DFT results

Q: What does r2SCAN+rVV10 give for a C atom (in C2H6N; bonded to 3 H and N; C-N 1.47 Å) of the adsorbed product of the step Hf(NMe2)4 → Hf(NMe2)3* + NMe2* on Ru(0001)-p(2×2)-O (θ = 1/4, hcp sites) (adsorbed at an areal density of 0.99/nm²) (remark: the product may have lower forms)?
A: The shortest C–H bond is 1.09 Å, the longest C–H bond length is 1.10 Å and the height along the surface normal, measured from the adsorbate-free slab's topmost heavy atom is 1.6 Å.

Task: estimate the r2SCAN+rVV10 result for a C atom (in CH2O; bonded to 2 H and O, and to O of the surface) of reacted HCHO (inserted into a surface Si-O bond) on amorphous SiO2 surface with OH at an areal density of 4.1 nm⁻² (adsorbed at an areal density of 0.69/nm²) (remark: one small patch, and a learned potential made the glass; the surface is metastable, as it has a lower form; other products may be lower).
Answer: shortest C–H bond 1.09 Å, longest C–H bond length 1.10 Å, bond length d(C-O) 1.39 Å, distance from adsorbate C to the bonded surface O atom 1.42 Å and height along the surface normal, measured from the adsorbate-free slab's topmost heavy atom -1.1 Å

Q: What does r2SCAN+rVV10 give for a C atom (bonded to 3 H and Hf, and to 3 Mo of the surface) of intact adsorbed HfCp2Me2 on pristine molybdenum (110) substrate (adsorbed at an areal density of 0.89/nm²) (remark: partly dissociated, with a bond stretched by over 18%; at best metastable, as a reacted form is lower)?
A: The shortest C–H bond is 1.13 Å, the longest C–H bond length is 1.15 Å, the bond length d(C-Hf) is 2.57 Å, the smallest r(C–Mo) to a substrate atom is 2.30 Å, the longest C–Mo(surf) bond length is 2.49 Å and the height along the surface normal, measured from the adsorbate-free slab's topmost heavy atom is 1.8 Å.